{"compound": "FeHI", "space_group": "P63/mmc", "method": "GGA-PBE", "remark": "not the ground state; doubtful", "mass per unit volume [g/cc]": 4.977, "mean distance to the closest neighbouring atom [angstrom]": 2.001, "a [angstrom]": 4.598, "lattice parameter c [angstrom]": 6.698, "mean Fe-site bond distance (CN = 2) [angstrom]": 1.674}
{"compound": "NbW2", "space_group": "I4/mmm, No. 139", "method": "GGA-PBE", "mass per unit volume [g/cc]": 15.31, "mean distance to the closest neighbouring atom [angstrom]": 2.768, "a [angstrom]": 3.212, "lattice parameter c [angstrom]": 9.685, "mean W-site bond distance (CN = 8) [angstrom]": 2.777}
{"compound": "Ga6NP2As3", "space_group": "P3m1, No. 156", "method": "GGA-PBEsol", "mass per unit volume [g/cc]": 5.009, "mean distance to the closest neighbouring atom [angstrom]": 2.289, "a [angstrom]": 3.821, "lattice parameter c [angstrom]": 18.85, "average Ga-site bond length (first coordination sphere) [angstrom]": 2.341}
{"compound": "rock salt ZrN", "method": "DFT-LDA", "mass per unit volume [g/cc]": 7.516, "mean distance to the closest neighbouring atom [angstrom]": 2.265, "a [angstrom]": 4.531, "mean Zr-site bond distance (CN = 6) [angstrom]": 2.265, "measured": "density 7.1 g/cm³ (listed as bulk density), a = 4.577 Å (fcc)"}